Computed values

r2SCAN+rVV10 run on amorphous SiO2 slab bearing 4.1 OH per square nanometer of surface, band of the bend of OH bonded to Si (mixed with the motion of the slab's own bonds; the 3rd highest in wavenumber of 3 such; one mode per cell) at the reacting site before the step O-H* + Si(nPr)(OMe)3 → O-Si(nPr)(OMe)2* + MeOH, cell area 1.5 nm² (remark: such values missed their lab check in r2SCAN+rVV10; one small patch, and a learned potential made the glass; less sure, as it couples to atoms that were held) finished: harmonic vibrational frequency = 830 cm-1